DFT results

LDA predicts that Sr4CaCdO6 [No. 12] has an electron effective mass of 0.38 m_e. LDA gives In3Ga2Al2N7 [I-4m2] an electron effective mass of 0.14 m_e. LDA gives HfZr2S2Se4 [No. 156] (remark: doubtful: the gap is so narrow that the bands may be inverted) an electron effective mass of 0.49 m_e. HSE06 gives HgZn7S6Se2 [No. 156] an electron effective mass of 0.21 m_e. r2SCAN gives Cd2La2CuAgP4 [No. 8] (remark: doubtful) an electron effective mass of 0.35 m_e. HSE12 gives Rb2Ag2ThO4 [No. 12] an electron effective mass of 0.59 m_e. r2SCAN predicts that Mg4ZnO5 [R-3m] has an electron effective mass of 0.40 m_e. r2SCAN predicts that SnSi5C6 [No. 25] has an electron effective mass of 0.29 m_e. HSE06 predicts that FrInTe2 [No. 194] (remark: doubtful) has an electron effective mass of 0.30 m_e. PBEsol predicts that AlInTeS5 [No. 1] has an electron effective mass of 0.84 m_e. PBEsol gives K2ZnSiS4 [No. 82] an electron effective mass of 0.34 m_e. r2SCAN predicts that FrMnBr3 [No. 194] (remark: not the ground state) has an electron effective mass of 1.51 m_e. LDA predicts that CdHgZn2Se3Te [No. 1] (remark: doubtful: the gap is so narrow that the bands may be inverted) has an electron effective mass of 0.03 m_e. GAM predicts that Ga6NP4As [R3] has an electron effective mass of 0.09 m_e. rVV10 gives Zr2S3Se [No. 12] an electron effective mass of 0.47 m_e. HSE06 gives K2MgSnS4 [No. 121] an electron effective mass of 0.38 m_e. optPBE-vdW gives Cu3Al3SiSe8 [P-4] an electron effective mass of 0.16 m_e. r2SCAN gives SrCa3O4 [No. 215] an electron effective mass of 0.43 m_e. TASK gives CsKNaAu3Bi2 [R3m] an electron effective mass of 0.21 m_e. r2SCAN predicts that BaSr2Mg2O5 [No. 12] has an electron effective mass of 0.61 m_e. PBEsol predicts that Pb3S2Cl2 [No. 12] has an electron effective mass of 0.29 m_e. r2SCAN+SOC gives CsKAgAs [No. 40] an electron effective mass of 0.29 m_e. optB86b-vdW gives MgSbAs [No. 24] an electron effective mass of 0.16 m_e. r2SCAN+D3(BJ) gives YInSe3 [No. 161] an electron effective mass of 0.30 m_e.